Simulation summary

DFT (LDA) predicts that the (110) surface of W (Im-3m) (9.0 Å film) (remark: doubtful: it includes the strain energy of another functional's geometry) has a surface energy per unit area of 3.66 J m⁻². As measured, W (Im-3m) has a mean surface energy of 2.9 J/m² (crystal-vapor).
DFT-PBEsol predicts that the (100) surface of InAlO3 (C2/m) (12.6 Å film) has a surface energy per unit area of 0.50 J m⁻².
PET-OMat-S (machine-learned potential) gives the (100) surface of tetragonal Fe1 Pd1 Si2 Zr1 (I-4m2) (3.9 Å film) a surface energy per unit area of 1.81 J m⁻².
PET-MAD-S 1.6 (machine-learned potential) predicts that the (11-20) surface of hexagonal C2 Hf1 Nb1 (P-6m2) (9.6 Å film) has a surface energy per unit area of 3.56 J m⁻².
DFT (LDA) predicts that the (10-10) surface of greenockite (CdS) (7.1 Å film) (remark: doubtful: it includes the strain energy of another functional's geometry) has a surface energy per unit area of 0.45 J m⁻².
DFT-PBE predicts that the (110) surface of tetragonal ordered Ge0.5Si0.5O2 (I4_1md) (8.6 Å film) (remark: doubtful: it includes the strain energy of another functional's geometry) has a surface energy per unit area of 0.76 J m⁻².
PET-OMat-S (machine-learned potential) gives the (110) surface of β-SrSi2 (4.7 Å film) a surface energy per unit area of 0.62 J m⁻².
DFT-r2SCAN gives the (100) surface of GaAlAs2 (Pmn21) (12.2 Å film) a surface energy per unit area of 0.79 J m⁻².
PET-OMat-S (machine-learned potential) predicts that the (0001) surface of corundum-type In2O3 (9.8 Å film) has a surface energy per unit area of 1.05 J m⁻².
vdW-DF-C09 gives the (010) surface of orthorhombic Ge1 Pd1 Pt1 Si1 (Pmc2_1) (12.2 Å film) (remark: doubtful: it includes the strain energy of another functional's geometry) a surface energy per unit area of 1.89 J m⁻².
DFT-r2SCAN predicts that the (110) surface of cubic Ba2 Nb1 O6 Y1 (Fm-3m) (6.0 Å film) has a surface energy per unit area of 1.35 J m⁻².
DFT-PBE gives the (100) surface of tetragonal Ir3 Rh1 (I4/mmm) (7.6 Å film) (remark: doubtful: it includes the strain energy of another functional's geometry) a surface energy per unit area of 2.81 J m⁻².